Calculated properties

Formula, Symmetry, System, Method, Remark, Calculated band gap [eV], measured
SnGe6S3Te4, Cm, -, HSE06, -, 0.44, -
ordered CaOBr0.5Cl0.5, C2/m, -, optB88-vdW, -, 2.96, -
ordered CdS0.5Se0.5, P-4m2, +1.5% biaxial strain in the (110) plane, GLLB-SC, -, 1.64, -
ZnIn2Te4, P-42m, -, HSE06, -, 1.46, "ZnIn2Te4 (β, chalcopyrite type): band gap = 1.4 eV"
MnHfF6, P-1, -, HISS, doubtful, 7.04, -
BaOCl, C2/m, -, HSE06+D3, -, 4.51, -
Hf3Ge3N8, R-3m, -, HSE06, -, 2.51, -
LiCdSeI, R3m, -, SCAN0, -, 3.27, -
ordered GaSe0.75S0.25, P63mc, +1.2% biaxial strain in the (0001) plane, HSE06+D3(BJ), -, 1.66, -
HfPdZn4, P4/mmm, -, HSE12, -, 0.00, -
LaTeI, P4/nmm, -, GW (G0W0@HSE06), -, 1.38, -
ScFe, Pm-3m, -, PBEsol+SOC, -, 0.00, -